Calculated properties

Q: What does r²SCAN ΔSCF on r²SCAN+rVV10 geometries give for a surface Mo atom (bonded to H, O and 10 Mo; 1.1 Å below the adsorbate-free surface's top heavy atom) beside intact adsorbed SiH3(NiPr2) on Mo(110)-(2×1) with 0.5 ML of O in threefold hollow sites (coverage = 0.89/nm2) (remark: its lab check passed, but had no case like this; at best metastable, as a reacted form is lower)?
A: The core-level Mo 3d5/2 binding energy (from the Fermi level, calibrated to one measured line) is 228.03 eV, the core-level Mo 3d5/2 binding-energy shift (relative to the substrate's own line) is 0.13 eV, the initial-state part of the Mo 3d5/2 shift (relative to the substrate's own line) is 0.26 eV and the final-state (screening) part of the Mo 3d5/2 shift (relative to the substrate's own line) is -0.13 eV.